r2SCAN+U gives Mg₈CdMo₁₅O₃₂ [Cm] an energy of formation of -2.23 eV per atom.